Simulation summary

Within r²SCAN, InCu₅Sn₂ in #25 is found to have an E_f of 0.11 eV/atom.